Simulation summary

Si (silicon), complex formed by substitutional Al and an interstitial O atom, charge 0, spin 1/2, about Cs symmetry, nucleus: Si with 3 Si at 2.32 to 2.35 Å and 1 Al at 2.39 Å, 4.17 Å from the atom with the most spin, mean of 2 alike; HSE06 hybrid DFT (remark: this charge is never the stable one; probably depends on the cell's size; sensitive to the k-mesh); net spin within the atom's Voronoi cell 0.032 electrons; Ns↑ − Ns↓ in the atom's PAW sphere 0.001 electrons; p-orbital spin population in the atom's PAW sphere 0.013 electrons; Nd↑ − Nd↓ in the atom's PAW sphere 0.001 electrons
monoclinic HfO2 [P21/c], C on O's site next to interstitial F, charge 0, spin 1/2, on the O site with 3 Hf at a mean 2.08 Å, about C1 symmetry, nucleus: Hf with 7 O at 2.04 to 2.22 Å, 3.29 Å from the atom with the most spin; HSE06 hybrid DFT (remark: a lower, rearranged state exists); net spin within the atom's Voronoi cell 0.011 electrons; Ns↑ − Ns↓ in the atom's PAW sphere 0.001 electrons; p-orbital spin population in the atom's PAW sphere 0.001 electrons; Nd↑ − Nd↓ in the atom's PAW sphere 0.010 electrons
4H-silicon carbide, complex formed by an As substitutional on Si and an interstitial O atom, 4H polytype, charge 0, spin 1/2, on the quasi-cubic site of Si, about C1 symmetry, nucleus: C with 4 Si at 1.88 to 1.90 Å, 3.52 Å from the atom with the most spin; r²SCAN on HSE06 geometries (remark: this charge is never the stable one; probably depends on the cell's size); net spin within the atom's Voronoi cell 0.007 electrons
alpha-quartz SiO2 [P3221], interstitial N, charge 0, spin 1/2, about C1 symmetry, nucleus: Si with 4 O at 1.61 to 1.62 Å, 2.74 Å from the atom with the most spin; r²SCAN on HSE06 geometries; net spin within the atom's Voronoi cell 0.001 electrons